* Mo3Si in Pm-3n, Ca diffusion via vacancies, on Mo's site, paired with a vacancy of Mo, rich limits set by the pure elements or spontaneous vacancies, ignoring other compounds: r²SCAN (remark: this method missed its lab check; diffusion in real samples may be far faster) E_a for diffusion, equilibrium c_v, Mo-rich 4.86 eV, E_a for diffusion, equilibrium c_v, Si-rich 4.42 eV
* Ta in Im-3m, Bi diffusion via vacancies, on Ta's site, paired with a vacancy of Ta: RPBE on r²SCAN geometries (remark: the same calculation in r2SCAN missed its lab check on differences between solutes) activation energy for diffusion including vacancy formation, thermal equilibrium vacancies 3.39 eV, E_a for diffusion at constant c_v 0.44 eV
* ScAl in Pm-3m, Hf diffusion via vacancies, on Sc's site, paired with a vacancy of Sc, rich limits set by the pure elements or spontaneous vacancies, ignoring other compounds: r²SCAN (remark: this method missed its lab check; the whole cell distorts, so it may depend on the cell's size; diffusion in real samples may be far faster) E_a for diffusion, equilibrium c_v, Sc-rich 2.91 eV, E_a for diffusion, equilibrium c_v, Al-rich 1.93 eV
* TiAlN2 in I41/amd, V_N-mediated Os_N diffusion, an ordered alloy: optB86b-vdW on r²SCAN geometries (remark: the same calculation in r2SCAN missed its lab check; diffusion in real samples may be far faster) E_a for diffusion, equilibrium c_v, vs. N2 6.18 eV
* MoP in P-6m2, V migration by the vacancy mechanism, on Mo's site, paired with a vacancy of Mo, rich limits set by the pure elements or spontaneous vacancies, ignoring other compounds: optB86b-vdW on r²SCAN geometries (remark: the same calculation in r2SCAN missed its lab check; diffusion in real samples may be far faster) E_a for diffusion, equilibrium c_v, Mo-rich 6.18 eV, E_a for diffusion, equilibrium c_v, P-rich 4.81 eV
* Ni2Si in Pnma, Hf diffusion via vacancies, on Ni's site, paired with a vacancy of Ni, axes b < a < c, rich limits set by the pure elements or spontaneous vacancies, ignoring other compounds: RPBE on r²SCAN geometries (remark: the same calculation in r2SCAN missed its lab check; diffusion in real samples may be far faster) E_a for diffusion, equilibrium c_v, Ni-rich 2.52 eV, E_a for diffusion, equilibrium c_v, Si-rich 1.75 eV
* VN in P-6m2, Ni diffusion via vacancies, on N's site, paired with a vacancy of N, rich limits set by the pure elements or spontaneous vacancies, ignoring other compounds: PBEsol on r²SCAN geometries (remark: the same calculation in r2SCAN missed its lab check; a lower path may be missing; diffusion in real samples may be far faster) E_a for diffusion, equilibrium c_v, V-rich 3.41 eV, E_a for diffusion, equilibrium c_v, N-rich 6.16 eV
* RhSi in Pnma, Mn diffusion via vacancies, on Rh's site, paired with a vacancy of Rh, axes b < a < c, rich limits set by the pure elements or spontaneous vacancies, ignoring other compounds: PBEsol on r²SCAN geometries (remark: the same calculation in r2SCAN missed its lab check; an upper bound; diffusion in real samples may be far faster) E_a for diffusion, equilibrium c_v, Rh-rich 5.58 eV, E_a for diffusion, equilibrium c_v, Si-rich 3.81 eV
* MoC in P-6m2, Au migration by the vacancy mechanism, on C's site, paired with a vacancy of C, rich limits set by the pure elements or spontaneous vacancies, ignoring other compounds: optB86b-vdW on r²SCAN geometries (remark: the same calculation in r2SCAN missed its lab check; an upper bound; diffusion in real samples may be far faster) E_a for diffusion, equilibrium c_v, Mo-rich 3.86 eV, E_a for diffusion, equilibrium c_v, C-rich 4.31 eV
* Nb4N3 in I4/mmm, Au diffusion via vacancies, on Nb's site, paired with a vacancy of Nb, rich limits set by the pure elements or spontaneous vacancies, ignoring other compounds: RPBE on r²SCAN geometries (remark: the same calculation in r2SCAN missed its lab check; diffusion in real samples may be far faster) E_a for diffusion, equilibrium c_v, Nb-rich 4.32 eV, E_a for diffusion, equilibrium c_v, N-rich 2.95 eV
* V2N in P-31m, Cd diffusion via vacancies, on V's site, paired with a vacancy of V, rich limits set by the pure elements or spontaneous vacancies, ignoring other compounds: RPBE on r²SCAN geometries (remark: the same calculation in r2SCAN missed its lab check; diffusion in real samples may be far faster) E_a for diffusion, equilibrium c_v, V-rich 4.67 eV, E_a for diffusion, equilibrium c_v, N-rich 3.39 eV
* TiC in Fm-3m, Ge diffusion via vacancies, on C's site, paired with a vacancy of C, rich limits set by the pure elements or spontaneous vacancies, ignoring other compounds: RPBE on r²SCAN geometries (remark: the same calculation in r2SCAN missed its lab check; diffusion in real samples may be far faster) E_a for diffusion, equilibrium c_v, Ti-rich 2.24 eV, E_a for diffusion, equilibrium c_v, C-rich 2.74 eV
* W2C in P-31m, Li diffusion via vacancies, on W's site, paired with a vacancy of W, rich limits set by the pure elements or spontaneous vacancies, ignoring other compounds: optB86b-vdW on r²SCAN geometries (remark: the same calculation in r2SCAN missed its lab check; diffusion in real samples may be far faster) E_a for diffusion, equilibrium c_v, W-rich 4.61 eV, E_a for diffusion, equilibrium c_v, C-rich 4.53 eV
* Ni3Si in Pm-3m, Sc migration by the vacancy mechanism, starting from Sc on Ni's site and a vacancy of Ni, whose lowest pair has Sc moved to Si's site, rich limits set by the pure elements or spontaneous vacancies, ignoring other compounds: RPBE on r²SCAN geometries (remark: the same calculation in r2SCAN missed its lab check; an upper bound; diffusion in real samples may be far faster) E_a for diffusion, equilibrium c_v, Ni-rich 2.06 eV, E_a for diffusion, equilibrium c_v, Si-rich 1.49 eV
* ZrB2 in P6/mmm, Zn migration by the vacancy mechanism, on Zr's site, paired with a vacancy of Zr, rich limits set by the pure elements or spontaneous vacancies, ignoring other compounds: PBEsol on r²SCAN geometries (remark: the same calculation in r2SCAN missed its lab check; may not be converged with the cell's size; diffusion in real samples may be far faster) E_a for diffusion, equilibrium c_v, Zr-rich 10.45 eV, E_a for diffusion, equilibrium c_v, B-rich 7.20 eV
* HfB2 in P6/mmm, K diffusion via vacancies, on Hf's site, paired with a vacancy of Hf, rich limits set by the pure elements or spontaneous vacancies, ignoring other compounds: RPBE on r²SCAN geometries (remark: the same calculation in r2SCAN missed its lab check; may not be converged with the cell's size; diffusion in real samples may be far faster) E_a for diffusion, equilibrium c_v, Hf-rich 10.07 eV, E_a for diffusion, equilibrium c_v, B-rich 7.13 eV